Crystal & Space group & System & Functional & Remark & Solution energy of Pd relative to bulk Pd and bulk Si [eV] \\
\hline
WSi$_{2}$ & I4/mmm, #139 & $\mathrm{Pd_{Si}}$ defect & optB86b-vdW on r²SCAN geometries & not checked against measurements; may not be converged with the cell's size & 1.65 \\